First-principles data

beta-Ga2O3 (space group C2/m), vacancy of Ga, charge +2, spin 3/2, on the Ga site with 4 O at a mean 1.84 Å, about C1 symmetry, nucleus: Ga with 4 O at 1.83 to 1.87 Å, 6.17 Å from the atom with the most spin, mean of 2 alike
functional: DFT-HSE06
remark: a lower, rearranged state exists; the state is in doubt; the ground state is unsure; the isotropic part lacks core polarization
⁶⁹Ga isotropic hyperfine coupling: -16.0 MHz
dipolar hyperfine coupling T(⁶⁹Ga) (A∥ = A_iso + 2T): 0.34 MHz

fluorinated α-Al2O3(0001) with 15.3 F/nm², reaction AlBr* + F* + HBr(g) → AlBr2* + HF(g) at a top Al atom (originally bonded to 3 O and 3 F), 1.37 nm² cell
functional: rev-vdW-DF2//r2SCAN+rVV10
remark: not checked against measurements; a state may be metastable
reaction energy of ligand uptake: 1.74 eV